DFT results

compound	case	method	remark	result
Fe(CO)3⁻ formation from gaseous Fe(CO)3(OH2) by electron-induced dipolar dissociation with loss of H2O⁺	-	ωB97M-V//ωB97X-D3(BJ)	not checked against measurements; a ground state's spin is unsure	thermochemical onset at 0 K 11.88 eV
fully strained (unrelaxed in-plane) epitaxial V layer on Al(100)	-	r2SCAN+rVV10	this method missed its lab check on wetting	layer 1 addition energy per atom, relative to the equilibrium bulk metal (negative: wets) 0.78 eV; film growth energy per atom for monolayer 2, referenced to the relaxed bulk metal 0.03 eV; film growth energy per atom for monolayer 3, referenced to the relaxed bulk metal 0.08 eV; change in surface free energy from the first ML at 0 K, with the metal chemical potential set to the bulk metal 1.57 J m-2; −E_ads per atom for the first monolayer, relative to free atoms (positive = bound) 4.13 eV; energy cost per atom of placing the first monolayer in the second layer, with the substrate's top layer above it -1.01 eV
amorphous InGaZnO4 of low density (5.53 g/cm³)	O atom (bonded to 1 In, 1 Ga and 2 Zn; 2.55 Å from the defect) at interstitial H (charge -1; as H on metal; nearest metals Zn at 1.7 Å, Zn at 1.9 Å, Zn at 2.1 Å, Ga at 2.7 Å and Zn at 2.7 Å)	DFT (r2SCAN)	such values missed their lab check; a learned potential made the glass; usually not the lowest form at this charge	C_Q (e²qQ/h) of ¹⁷O -3.92 MHz; asymmetry parameter of the nuclear quadrupole interaction 0.20
capture of a free electron by vapor-phase Ti(NH2)4 with dissociation to Ti(NH2)3⁻ + NH2	-	r2SCAN-D4//ωB97X-D3(BJ)	not checked against measurements; a ground state's spin is unsure	thermochemical onset at 0 K 3.80 eV